## Cs2SnHgI6 (R-3)
DFT-r2SCAN results
remark: doubtful; without LO-TO splitting
top zone-centre optical mode: 105 1/cm

## In4Al2AsSb5 (P3m1), -2% biaxial strain in the (0001) plane
TM results
volume per atom: 30.7 Å³/atom

## Sr2PbO4 (P2_1/m)
DFT-PBEsol results
remark: doubtful
reciprocal of the direction-averaged inverse hole effective mass: 2.923 m₀

## Ta4Au (Fmmm)
DFT-r2SCAN results
a: 3.443 Å
lattice constant b: 4.564 Å
cell parameter along the c axis: 22.69 Å
calculated density: 17.15 g/cm^3
⟨d_NN⟩: 2.831 Å
average nearest-neighbor distance around Ta (CN = 14): 3.042 Å

## Mn2AlGe (I4mm)
DFT-PBEsol results
c13: 106.7 GPa
c33: 317.8 GPa
c44: 78.29 GPa
Poisson's ratio ν_H in the Hill approximation: 0.257
longitudinal wave velocity of the polycrystalline aggregate: 6.724 km/s
S-wave velocity of the polycrystalline material: 3.844 km/s

## Sr2CaO3 (P-3m1), +0.5% biaxial strain in the (0001) plane
rigid-ion Morse (force field) results
lowest zone-center optical phonon frequency (negative if imaginary): 109.8 1/cm

## CrAg3S4 (P-43m), on the lattice of CrAg3Se4
DFT-r2SCAN results
remark: without LO-TO splitting
top zone-centre optical mode: 387 1/cm

## Y6WO12 (R-3), -1.2% uniaxial strain along [0001]
DFT-PBEsol results
total energy per atom referenced to zero strain: 1.339 meV/atom
uniaxial stress σ (positive in tension): -2.712 GPa